DFT results

LiLaF4 (I41/a) was studied in r2SCAN meta-GGA, where its compression modulus equals 74 GPa. Y3PbC (Pm-3m, cubic) was studied in r2SCAN meta-GGA, where its net spin moment equals 0.00 μB per atom. the (3 1 0) Ho5BeS4 surface (I4/m, tetragonal) was studied in r2SCAN meta-GGA, where its specific surface energy equals 0.83 J m⁻². Within r2SCAN meta-GGA, chalcopyrite copper aluminium diselenide (I-42d, tetragonal) is found to have a net spin moment of 0.00 μB per atom. ZnZrNb2O8 (P2, monoclinic) was studied in HSE06 hybrid DFT, where its theoretical smallest valence-to-conduction band separation at the same k-point equals 4.92 eV and its theoretical electronic band gap Eg with SOC included equals 4.86 eV. Within r2SCAN+rVV10, yttrium platinum bismuth (YPtBi) (F-43m, cubic) is found to have a crystal density of 10.98 g/cm^3, an energy relative to the most stable decomposition products of -160 meV atom⁻¹, a cohesion energy of 5.47 eV per atom and a D(EF) of 0.01 per eV per atom. the (20-21) Hf2Te surface (P63/mmc, hexagonal) was studied in r2SCAN+rVV10, where its specific surface energy equals 1.49 J m⁻². ScTiN2 (C2/m, monoclinic) (spin-orbit: if heavy) was studied in anisotropic Eliashberg theory in r2SCAN, where its anisotropic Eliashberg Tc with the r2SCAN functional (incl. SOC correction, if any) equals 1.6 K. Sc3RhZn2 (P-3m1, trigonal) was studied in r2SCAN, with independent particles, where its film k at 193 nm equals 2.16 and its thin-film refractive index (n) at λ = 193 nm equals 1.29. Within PBEsol, from the optical spectrum, Sc2ZnN (P63/mmc, hexagonal) (wavelength: 633, thickness: 10) is found to have a plasma frequency of the Drude term of 3.40 eV. Cs2AgCd (R3m, rhombohedral) was studied in r2SCAN meta-GGA, where its line resistivity at 8 nm linewidth and 300 K (square cross-section, r2SCAN with any spin-orbit coupling correction) equals 48.1 micro-ohm cm, its Drude scattering time τ at 300 K equals 15.7 fs, its phonon-limited resistivity at 77 K from the Ziman formula (r2SCAN, including any spin-orbit correction) equals 7.29 micro-ohm cm, its r2SCAN plasma frequency equals 3.20 eV, its phonon-limited TCR at 300 K (r2SCAN, including any SOC correction) equals 0.337 % per K and its ρ_max/ρ_min over directions (r2SCAN, SOC-corrected where applicable) equals 1.87. Within HSE06 hybrid DFT, ZrSnO3 (R-3, rhombohedral) is found to have a theoretical smallest valence-to-conduction band separation at the same k-point of 4.06 eV.